DFT results

formula  system  functional  shortest W–Se bond length, q = -1 [Å]  distance of the W atom from the lattice site, charge -1 [Å]
ZnSe  W dopant on a Zn site (WZn)  DD-RSH-CAM  2.51  0.26